Calculated properties

## α-cristobalite SiO2(101) with a single-silanol surface concentration of 4.9 × 10¹⁴ cm⁻², reaction O-SiF3* + H2O → O-SiF2(OH)* + HF (co-reactant's ligand exchange; following O-H* + SiF4 → O-SiF3* + HF; the grafted Si is bonded to one O of the surface), 1.63 nm² supercell
r2SCAN+rVV10 results
remark: not checked against measurements
reactant adsorption energy (negative if bound): -0.75 eV
reaction energy with reactants and products at infinite separation: 0.15 eV
E(separated products) − E(separated reactants) at the best site found: 0.07 eV
ΔE (separated reactants → adsorbed products, before desorption): -0.57 eV
ΔE_des (gaseous product): 0.73 eV